RbAlBr6 [P1, #1] / mBEEF (remark: doubtful) / electron band mass 2.35 m₀
MnMg3Se4 [P-42m] / HSE06 / largest atomic spin magnetic moment 4.492 μB
Ga3AlP3Sb [Amm2, #38] / PBEsol (remark: doubtful: the gap is so narrow that the bands may be crossed or inverted) / calculated lowest direct bandgap 0.048 eV
Ta2V3 [Fmmm, #69], at 4 GPa / PBEsol / DOS within ~0.2 eV of E_F 1.319 states/eV per atom
BeInAlTeSe3 [P1], at 1.5 GPa / HSE06 / calculated energy gap 2.21 eV
Na2Be2PAs [P-6m2, #187] / rSCAN / average volume per atom 17.9 Å³ per atom
CsPbBiI6 [P312, #149] / PBEsol / Debye temperature Θ_D from the average sound velocity 59.02 K
Zr2WMo [P4mm] / PET-OMat-S (machine-learned potential) / VRH shear modulus G 50.62 GPa / polycrystalline Young's modulus (Hill) 134.6 GPa / elastic stiffness coefficient c11 251.1 GPa / elastic stiffness coefficient c12 98.83 GPa / elastic stiffness coefficient c13 91.47 GPa / elastic stiffness coefficient c33 153.0 GPa